DFT results

ωB97M-V//r²SCAN+rVV10 gives the etch step (*O)2Si(OH)2 + HF(g) + NH3(g) → (*O)SiF(OH)2 + *OH + NH3(g) (HF breaking the Si-O back bond, with NH3 as the proton's relay) on hydroxylated (0001) surface of α-quartz SiO2 with 9.7 geminal silanol groups nm⁻² (1.44 nm² surface cell) (remark: r2SCAN+rVV10 missed its lab check on barriers; a lower path may exist) an activation barrier (from the adsorbed state) of 1.32 eV, a transition-state energy (relative to the separated reactants) of 0.27 eV and a reverse barrier (from an intermediate) of 0.70 eV.
rev-vdW-DF2//r²SCAN+rVV10 gives the reaction BH* → B* + H* (decomposition of an adsorbed fragment; the group's H moves to a surface Si atom that is bonded to its site) bridging neighbouring atoms of two dimers in one row (Si and Si) on Si(001)-(2×1), bare except at the reaction site (2.36 nm² surface cell) (remark: r2SCAN+rVV10 missed its lab check on barriers; a higher saddle may lie on the way; a spin crossing wasn't calculated; a state with two lone dangling bonds may have a lower, spin-polarized form; its electronic state is in doubt; the surface rearranged as it relaxed) an activation barrier of 1.89 eV and a reverse barrier of 1.35 eV.
RPBE//r²SCAN+rVV10 predicts that the reaction Si3H8(g) → SiH(SiH3)2* + H* (dissociative adsorption) at neighbouring atoms of two dimers in one row (bare Ge and bare Ge) on clean Si(001)-(2×1) (2.36 nm² surface cell) (remark: r2SCAN+rVV10 missed its lab check on barriers; a state with two lone dangling bonds may have a lower, spin-polarized form) has an activation barrier (from the adsorbed state) of 0.56 eV, a transition-state energy (relative to the separated reactants) of 0.79 eV, a reverse barrier of 1.38 eV and an overall barrier (largest rise from any state to a later one) of 0.79 eV.
r²SCAN+rVV10 predicts that the reaction N-H* + GeH4 → N-GeH3* + H2 on a-Si3N4 slab terminated by NH2 (4.3 nm⁻²) and NH (4.3 nm⁻²) (1.16 nm² supercell) (remark: this method missed its lab check on barriers; its edge-sharing tetrahedra may be unusually reactive; one patch of a glass that a learned potential made; the slab has a lower form) has an activation barrier (from the adsorbed state) of 1.97 eV and a transition-state energy (relative to the separated reactants) of 1.64 eV.
r²SCAN+rVV10 predicts that the reaction O-H* + SiH2(NEt2)2 → O-SiH2(NEt2)* + HNEt2 (first ligand exchange) on OH-terminated α-Al2O3(0001) with a bridging-OH coverage of 15.3 per nm² (1.37 nm² surface cell) (remark: this method missed its lab check on barriers) has an activation barrier (from the adsorbed state) of 0.62 eV, a transition-state energy (relative to the separated reactants) of -0.17 eV, a reverse barrier (from the adsorbed products) of 1.20 eV and an overall barrier (largest rise from any state to a later one, desorption included) of 0.62 eV.
r²SCAN+rVV10 gives the reaction SiH2I2(g) → SiH2I* + I* (dissociative adsorption) at the two atoms of one dimer (bare Ge and bare Ge) on Ge(001)-(2×1):H surface, apart from the reacting sites (2.56 nm² surface cell) (remark: this method missed its lab check on barriers) an activation barrier (from the adsorbed state) of 0.13 eV, a transition-state energy (relative to the separated reactants) of -0.53 eV, a reverse barrier of 1.63 eV and an overall barrier (largest rise from any state to a later one) of 0.13 eV.
r²SCAN+rVV10 gives the reaction OH* + CF3COOH → O2CCF3* + H2O (surface group's replacement) on hydroxylated anatase TiO2(001) surface with a terminal OH density of 4.7 nm⁻² (1.28 nm² surface cell) (remark: not checked against measurements; a higher saddle may lie on the way; the saddle covers only a later part of the step) an activation barrier (from the adsorbed state) of 0.11 eV, a transition-state energy (relative to the separated reactants) of -0.85 eV, a reverse barrier (from the adsorbed products) of 0.03 eV and an overall barrier (largest rise from any state to a later one, desorption included) of 0.89 eV.
ωB97M-V//r²SCAN+rVV10 gives the reaction Hf(NMe2)4 → Hf(NMe2)3* + NMe2* (Hf(NMe2)4 = tetrakis(dimethylamido)hafnium) on bare amorphous HfO2 (1.19 nm² cell) (remark: r2SCAN+rVV10 missed its lab check on barriers; one patch of a glass that a learned potential made; other bonds change too; the adsorbed molecule has a nearly broken bond) an activation barrier (from the adsorbed state) of 0.38 eV.